Calculated properties

MgGeFe4O8 [F-43m, No. 216], spin-polarized, FM; DFT-PBEsol; atomic volume 11 A^3/atom